Simulation summary

Task: estimate the r2SCAN+rVV10 result for the removal of one surface atom as GaF3(g) on structurally rearranged OH-functionalized amorphous InGaZnO$_{4}$ surface following OH-to-F ligand exchange at 5.2 nm⁻² (1.16 nm² cell) (remark: not checked against measurements; an upper bound; one patch of a glass that a learned potential made).
Answer: removal energy (at the easiest site found, with any ligands taken from the surface) 6.11 eV

Q: What does RPBE//r2SCAN+rVV10 give for the removal of one surface atom as NH3(g) on (0001) surface of GaN, three quarters of its topmost gallium atoms capped by OH and the remainder by H$_{2}$O, following adsorption of 3.8 HF per square nanometer (1.05 nm² cell) (remark: not checked against measurements; a rebuilt layer, which a real surface needn't reach; an upper bound; the polar slab has an unscreened field; the starting surface has a lower form)?
A: The removal energy (at the easiest site found, with any ligands taken from the surface) is 1.02 eV.

Q: What does rev-vdW-DF2//r2SCAN+rVV10 give for the removal of one surface atom as SiF3(g) on initially bare Si0.5Ge0.5(100), with buckled dimers (p(2×2)), after adsorbing 4.9 HF per nm² (1.23 nm² cell) (remark: not checked against measurements; a rebuilt layer, which a real surface needn't reach; an upper bound; one random arrangement of the alloy)?
A: The removal energy (at the easiest site found, with any ligands taken from the surface) is 3.19 eV.

Q: What does rev-vdW-DF2//r2SCAN+rVV10 give for the removal of one surface atom as TiF4(g) on TiN(100), initially unterminated, after 2.8 N/nm² were exchanged for 3 F each (0.71 nm² cell) (remark: not checked against measurements; a rebuilt layer, which a real surface needn't reach; an upper bound)?
A: The removal energy (at the easiest site found, with any ligands taken from the surface) is 3.08 eV.

Q: What does rev-vdW-DF2//r2SCAN+rVV10 give for the removal of one surface atom as SiF4(g) on F-adsorbed Si(100) (θ = 5.1 F/nm², clean starting surface: p(2×2), buckled dimers) (1.18 nm² cell) (remark: not checked against measurements; an upper bound)?
A: The removal energy (at the easiest site found, with any ligands taken from the surface) is 3.78 eV.

Task: estimate the r2SCAN+rVV10 result for the removal of one surface atom as GeH4(g) on H-adsorbed Ge(100) (θ = 7.8 H/nm², clean starting surface: p(2×2), buckled dimers) (1.28 nm² cell) (remark: not checked against measurements; a rebuilt layer, which a real surface needn't reach; an upper bound).
Answer: removal energy (at the easiest site found, with any ligands taken from the surface) 3.72 eV

Q: What does rev-vdW-DF2//r2SCAN+rVV10 give for the removal of one surface atom as AlCl3(g) on chlorine-modified α-Al$_{2}$O$_{3}$(0001) (2.9 O/nm² of the bare surface replaced, each by 2 Cl) (1.37 nm² cell) (remark: not checked against measurements; an upper bound)?
A: The removal energy (at the easiest site found, with any ligands taken from the surface) is 4.73 eV.

Task: estimate the RPBE//r2SCAN+rVV10 result for the removal of one surface atom as CuBr2(g) on initially bare Cu(110), after adsorbing 8.4 Br per nm² (0.72 nm² cell) (remark: not checked against measurements; an upper bound).
Answer: removal energy (at the easiest site found, with any ligands taken from the surface) 0.74 eV

Task: estimate the r2SCAN+rVV10 result for the removal of one surface atom as H2O(g) on hydroxylated α-cristobalite SiO$_{2}$(101) with 4.9 single silanols per nm², after adsorption of 3.7 HF per nm² (1.63 nm² cell) (remark: not checked against measurements; an upper bound).
Answer: removal energy (at the easiest site found, with any ligands taken from the surface) 0.80 eV

Q: What does rev-vdW-DF2//r2SCAN+rVV10 give for the removal of one surface atom as HfF4(g) on restructured clean m-HfO$_{2}$(001) after adsorption of 11.4 HF molecules per nm² (1.05 nm² cell) (remark: not checked against measurements; a rebuilt layer, which a real surface needn't reach; an upper bound)?
A: The removal energy (at the easiest site found, with any ligands taken from the surface) is 3.74 eV.

Task: estimate the r2SCAN+rVV10 result for the removal of one surface atom as SiCl(g) on OH-terminated 4H-SiC(0001) (one OH per surface Si) with 1.0 OH/nm² replaced by Cl (0.98 nm² cell) (remark: not checked against measurements; an upper bound; on the hexagonally stacked one of this polytype's two terraces; the starting surface has a lower form).
Answer: removal energy (at the easiest site found, with any ligands taken from the surface) 9.39 eV

Q: What does HSE06//r2SCAN+rVV10 give for the removal of one surface atom as CO(g) on initially bare diamond(100), with symmetric dimers (2×1), after adsorbing 23.7 O per nm² (1.01 nm² cell) (remark: not checked against measurements; a rebuilt layer, which a real surface needn't reach; an upper bound; r2SCAN+rVV10's magnetism here may be an artefact)?
A: The removal energy (at the easiest site found, with any ligands taken from the surface) is 2.80 eV.

Q: What does r2SCAN+rVV10 give for the removal of one surface atom as H2O(g) on hydroxylated MgO(111) surface (13.1 bridging OH per nm²) after adsorption of 1.1 HF per nm² (0.92 nm² cell) (remark: not checked against measurements; a rebuilt layer, which a real surface needn't reach; an upper bound)?
A: The removal energy (at the easiest site found, with any ligands taken from the surface) is 0.62 eV.

Q: What does r2SCAN+rVV10 give for the removal of one surface atom as GaF3(g) on GaAs(110) (initially clean) + 2.2 HF(ads) per nm² (1.35 nm² cell) (remark: not checked against measurements; an upper bound)?
A: The removal energy (at the easiest site found, with any ligands taken from the surface) is 3.41 eV.

Task: estimate the RPBE//r2SCAN+rVV10 result for the removal of one surface atom as ZrF4(g) on initially bare monoclinic ZrO2(-111), after adsorbing 6.8 HF per nm² (1.33 nm² cell) (remark: not checked against measurements; a rebuilt layer, which a real surface needn't reach; an upper bound).
Answer: removal energy (at the easiest site found, with any ligands taken from the surface) 3.54 eV

Task: estimate the HSE06//r2SCAN+rVV10 result for the removal of one surface atom as H2O(g) on rearranged form of bare β-Ga2O3(010), after adsorbing 2.9 HF per nm² (1.37 nm² cell) (remark: not checked against measurements; a rebuilt layer, which a real surface needn't reach; an upper bound).
Answer: removal energy (at the easiest site found, with any ligands taken from the surface) 2.11 eV